Simulation summary

Nb2Si [I4/mcm], (101) surface, 3.9 Å film; r²SCAN; avg. NN distance rNN 2.565 Å; film thickness (nucleus to nucleus) 2.267 Å; minimum interatomic distance 2.516 Å
zirconium telluride (Zr5Te4) [I4/m], (101) surface, 7.2 Å thick film; r²SCAN; avg. NN distance rNN 2.841 Å; film thickness (nucleus to nucleus) 5.849 Å; minimum interatomic distance 2.786 Å